First-principles data

Compound	Symmetry	Functional	Density of states within about 0.4 eV of the Fermi level [states/eV per atom]
La2Rh5B4	Fmmm	LAK	0.314